formula  space group  system  functional  remark  binding energy to the dislocation (positive if they attract) [eV]
tungsten (W)  Im-3m  vanadium replacing tungsten at the pure screw (1/2)⟨111⟩ dislocation, b = 1/2⟨111⟩, line direction ⟨111⟩, defect spacing of 8.2 Å along the line  r2SCAN on PBEsol geometries  this method missed its lab check  0.05